DFT results

In2GeSe5 in Cmc2_1; PET-MAD, harmonic, on a structure that the potential relaxed and DFT didn't; MLIP-predicted lowest ω_opt(Γ) (< 0 if imaginary) 35 cm-1; ω_max(Γ) (MLIP, no LO-TO splitting) 290 cm-1; lowest phonon frequency at cell-doubling wavevectors from a machine-learning potential (negative if imaginary) 14 cm-1; largest imaginary phonon frequency from a machine-learning potential (given as negative, 0 if none) 0 cm-1; MLIP maximum phonon frequency 294 cm-1; mean phonon frequency ⟨ω⟩ (MLIP) 139 cm-1
KLaSi in Cmcm; DFT-r2SCAN; crystallographic density Dx 2.83 g cm⁻³; E_hull (compound itself excluded from the hull) 139 meV per atom; cohesive energy per atom 3.55 eV atom⁻¹; total density of states (TDOS) at EF 0.54 per eV per atom
FeGa2Te5 in Pmma; r²SCAN+rVV10; heat of formation -0.2 eV atom⁻¹
BaLaV2O6 in I-4m2; r²SCAN+U; calculated electronic band gap 0.5 eV
mercury beryllium oxide (HgBe3O4) in Cm; r²SCAN+rVV10; volume per atom 10 Å3/atom
AuSb4P5 in P2; r²SCAN+rVV10; heat of formation 0.0 eV atom⁻¹
Mn5AgGe4 in Pmm2; DFT-r2SCAN; crystallographic density Dx 6.73 g cm⁻³; E_hull (compound itself excluded from the hull) 67 meV per atom; cohesive energy per atom 3.54 eV atom⁻¹; total density of states (TDOS) at EF 0.48 per eV per atom
Gd3O4 in I4/mmm; DFT-r2SCAN; max. atomic moment 6.92 μB; spontaneous magnetization 0.00 T; absolute spin polarisation at the Fermi level 0.00 %; ferromagnetic stabilization energy relative to the lowest competing magnetic order -15 meV per magnetic atom
lanthanum manganese nitride (La2MnN4) in Pnma; DFT-r2SCAN; crystallographic density Dx 6.43 g cm⁻³; E_hull (compound itself excluded from the hull) -32 meV per atom; cohesive energy per atom 5.48 eV atom⁻¹; total density of states (TDOS) at EF 0.28 per eV per atom
HgBeSe2 in C2/c; r²SCAN+rVV10; heat of formation -0.4 eV atom⁻¹
Gd2MgO4 in P-3m1; DFT-r2SCAN; max. atomic moment 6.83 μB; spontaneous magnetization 0.00 T; ferromagnetic stabilization energy relative to the lowest competing magnetic order -5 meV per magnetic atom
AcAuSn in F-43m; DFT-r2SCAN; volume per atom 31 Å3/atom